{"compound": "bare m-WO3(001)", "system": "reaction MeOH → OMe* + H* (dissociative adsorption), A = 1.08 nm² per surface cell", "method": "r2SCAN+rVV10", "length of the new H-O bond in the product [Å]": 0.96, "length of the new O-W bond in the product [Å]": 1.90}